| Crystal | Symmetry | System | Method | Result |
|---|---|---|---|---|
| Er6MnSi2S14 | P3 | - | DFT (PBE) | atomic volume 20 Å³ per atom |
| Zn₄Te₃Se | P4̄3m | - | PBE0 | calculated energy gap 2.7 eV |
| Ni₂Rb₂CsF₇ | I4/mmm | - | PBE+U | unit cell dimension a 4.191 Å; c-axis lattice parameter 22.35 Å |
| SnGe3Si2N8 | Pm | +3% shear strain between [001] and [010] | HSE06@PBE | calculated minimum vertical band gap 3.473 eV |